Sr2CuRuO6 (Cm, No. 8) by r2SCAN shifted to the HSE06 gap -> calculated onset above band gap 0.07 eV, onset of direct absorption at 10 per μm 1.47 eV, direct absorption at 589 nm 27 per μm, efficiency of an ideal solar cell 0.5 μm thick by direct absorption 31.0 %
ErS (Fm-3m, No. 225) by DFT (r2SCAN) -> electrons per atom (filled shells, Er 5d) 2.3, electrons per atom (filled shells, S 3p) 4.6, band centre from the Fermi level (filled shells, S 3p) -5.82 eV
Ge3Se2S (C2/m, No. 12) by DFT (r2SCAN) -> permittivity at 633 nm (ε1) 21, permittivity at 633 nm (ε2) 53
ZrIrAl (Pnma, No. 62), Mössbauer hyperfine parameters of 193Ir by DFT (r2SCAN) -> isomer shift against Ir metal (Ir) 1.80 mm/s
YZrAg6 (Pmm2, No. 25) by DFT (r2SCAN) -> states at the Fermi level 0.53 per eV per atom
L21 Rh2CuSn by DFT (r2SCAN) -> shear modulus 72.3 GPa, Young's modulus 194 GPa, Poisson ratio 0.34, density 11.1 g/cm³, hydrostatic bulk modulus 200 GPa, universal anisotropy index 1.3
GdYO3 (Pnma, No. 62) by DFT (r2SCAN) -> elastic constant (C11) 300 GPa, elastic constant (C12) 116 GPa, elastic constant (C13) 99.3 GPa, elastic constant (C22) 164 GPa, elastic constant (C23) 111 GPa, elastic constant (C33) 251 GPa
La6FeRh2 (P2_1/c, No. 14) by DFT (r2SCAN) -> energy of formation -0.29 eV/atom